DFT results

gaseous H3PO4⁺, doublet, cation of: phosphoric acid; ωB97X-D3(BJ); Hirshfeld N$_α$ − N$_β$ for the P atom 0.05; Hirshfeld spin population of the oxygen atom with no attached hydrogen 0.85